Simulation summary

We ran r2SCAN meta-GGA on Cu substituting for Ag in Y2Pd5Ag (I4/mmm) (1/4 substitution) and found that its substitution energy E_sub is 0.1 eV.

We ran r2SCAN+rVV10 on Au substituting for Ag in Nb6PtAg (Pm-3) (1/4 substitution) and found that its substitution energy E_sub is -1.2 eV.

When Hf substituting for Gd in L21 GdPd2In (1/8 substitution) is calculated with PET-OMat-S (machine-learned potential), the substitution energy E_sub is 0.3 eV.

When Mg substituting for Ag in AgTaS3 (Cmcm) (1 in 6) is calculated with r2SCAN+SOC (remark: doubtful: it includes the strain energy of another functional's geometry), the substitution energy E_sub is -1.7 eV.